Simulation summary

We ran DFT-r2SCAN on the (100) surface of Ag2SiS3 (space group Cmc21) (ending in AgS over SiS) and found that its mean in-plane tensile surface stress is 0.2 N/m. We ran DFT-r2SCAN on the Sr₅Ag₂Zn(0 0 1) surface (space group I4/mcm, no. 140) (terminated by a half-occupied layer of Zn over 2 Sr) and found that its mean in-plane tensile surface stress is -0.2 N/m. We ran DFT-r2SCAN on the (110) surface of Au2P3 (space group C2/m) (ending in half a plane of Au over Au and P) and found that its mean in-plane tensile surface stress is 0.4 N/m. When the wurtzstannite Cu₂HgGeS₄(1 2 0) surface (terminated by Ge over CuS) is calculated with DFT-r2SCAN, the mean in-plane tensile surface stress is -0.1 N/m. When the (001) surface of TiCuGa2 (space group P4/mmm) (ending in half a plane of Ga over TiCu) is calculated with DFT-r2SCAN, the mean in-plane tensile surface stress is 0.1 N/m. When the Ba₆Ga₂O(0 0 1) surface (space group P2₁/c, no. 14) (terminated by a half-occupied layer of O over 2 Ba) is calculated with DFT-r2SCAN, the mean in-plane tensile surface stress is -0.2 N/m. When the KSi₂P₃(1 1 1̄) surface (space group C2/c, no. 15) (terminated by 2 P over Si and 2 P) is calculated with DFT-r2SCAN, the mean in-plane tensile surface stress is 1.0 N/m. We ran DFT-r2SCAN on the Ba₄MnGa₂S₆F₄(0 0 1) surface (space group Cmce, no. 64) (terminated by a half-occupied layer of F over Ga) and found that its mean in-plane tensile surface stress is 0.1 N/m. We ran DFT-r2SCAN on the Zr₂Te(1 0 1) surface (space group Pnma, no. 62) (terminated by Zr over Zr and 2 Te) and found that its mean in-plane tensile surface stress is 0.6 N/m. When the V₆O₁₁(1 0 3) surface (space group P1̄, no. 2) (terminated by a half-occupied layer of O over a half-occupied layer of O, 2 O and 2 O) is calculated with DFT-r2SCAN, the mean in-plane tensile surface stress is 0.9 N/m. We ran r2SCAN+rVV10 on a (1 0 1̄) slab of zirconium triselenide (ZrSe₃) (space group P2₁/m, no. 11) (terminated by a half-occupied layer of Se over Zr, a half-occupied layer of Se and Se) and found that its mean in-plane tensile surface stress is 0.2 N/m. We ran DFT-r2SCAN on the wurtz-stannite Cu₂CdSiSe₄(1 2 0) surface (terminated by CuSe over CdSe and Se) and found that its mean in-plane tensile surface stress is 0.0 N/m. We ran DFT-r2SCAN on the monoclinic Y₂MoO₆(1 1 0) surface (terminated by a half-occupied layer of O over O, O, Mo, 2 O, Y, a half-occupied layer of O and Y) and found that its mean in-plane tensile surface stress is 0.7 N/m. When the Cu₂As(0 0 1) surface (space group P4/nmm, no. 129) (terminated by Cu over As) is calculated with DFT-r2SCAN, the mean in-plane tensile surface stress is 2.9 N/m. When the hcp gadolinium metal(0001) surface (space group P6₃/mmc, no. 194) (terminated by Gd over Gd) is calculated with DFT-r2SCAN, the mean in-plane tensile surface stress is 0.2 N/m. We ran DFT-r2SCAN on the (001) surface of Ba2CrO5 (space group C2/m) (ending in O over CrO) and found that its mean in-plane tensile surface stress is 0.4 N/m. When the (001) surface of BaNiIn (space group C2/m) (ending in Ba over In) is calculated with DFT-r2SCAN, the mean in-plane tensile surface stress is 0.7 N/m. We ran r2SCAN+rVV10 on the Cd₂Sn₂Sb₃P(1 0 0) surface (space group C2, no. 5) (terminated by a half-occupied layer of Sb over Sn) and found that its mean in-plane tensile surface stress is 1.0 N/m. When the hexagonal Mn₅Si₃(0001) surface (space group P6₃/mcm, no. 193) (terminated by a half-occupied layer of Mn over Mn₃Si₃) is calculated with DFT-r2SCAN, the mean in-plane tensile surface stress is 0.2 N/m. We ran DFT-r2SCAN on the delta-tungsten carbide(0001) surface (terminated by a half-occupied layer of C over W) and found that its mean in-plane tensile surface stress is 1.3 N/m. We ran r2SCAN+rVV10 on the (10-13) surface of 1T-SnSe2 (space group P-3m1) (ending in Se over Se, Sn and Se) and found that its mean in-plane tensile surface stress is 0.4 N/m. We ran r2SCAN+rVV10 on the Bi₃GeS₆(1 1 0) surface (space group Cmc2₁, no. 36) (terminated by S over Bi) and found that its mean in-plane tensile surface stress is 0.3 N/m. We ran r2SCAN+rVV10 on the Bi₂GeS₄(0 0 1) surface (space group Pnma, no. 62) (terminated by 2 S over Ge) and found that its mean in-plane tensile surface stress is 0.5 N/m. When the Ba₃Si₂As₄(1 1 1̄) surface (space group C2/c, no. 15) (terminated by Ba over As) is calculated with r2SCAN+rVV10, the mean in-plane tensile surface stress is 0.4 N/m.